formula & space group & theory & remark & E_mix (ref. AlSb and GaSb, both P63mc) [meV/atom] \\
\hline
trigonal GaAlSb2 & P3m1 & PBEsol & doubtful: it includes the strain energy of another functional's geometry & 3.068 \\